DFT results

1. beta-Ga2O3 (C2/m), Au on Ga's site, on the Ga site with 6 O neighbours at a mean 2.00 Å, net spin 0 μB at charge +2 and 1 μB at charge +1: HISS (remark: from an extrapolated curve; such barriers missed their lab check, and real ones can be far lower) classical capture barrier from the configuration-coordinate curves (electron capture at charge +2) 1.22 eV
2. elemental silicon (Si), Se_Si–Bi_Si complex, total magnetization (μB): 0 for q = +1, 1 for q = 0: DD-r2SCAN (remark: it has rearranged away from the named sites; from an extrapolated curve; such barriers missed their lab check, and real ones can be far lower) classical capture barrier from the configuration-coordinate curves (electron capture at charge +1) 0.16 eV
3. anatase titanium(IV) oxide, Zn_Ti center, total magnetization (μB): 2 for q = +2, 1 for q = +1: r²SCAN (remark: the same atoms are lower as another defect; one charge would lose its carrier to a band; the host also self-traps holes; from an extrapolated curve; such barriers missed their lab check, and real ones can be far lower) classical capture barrier from the configuration-coordinate curves (hole capture at charge +1) 0.15 eV
4. wurtzite GaN (P63mc), Fe on Ga's site next to a vacancy of N, net spin 4 μB at charge 0 and 3 μB at charge -1: r²SCAN (remark: from an extrapolated curve; such barriers missed their lab check, and real ones can be far lower) classical capture barrier from the configuration-coordinate curves (hole capture at charge -1) 0.46 eV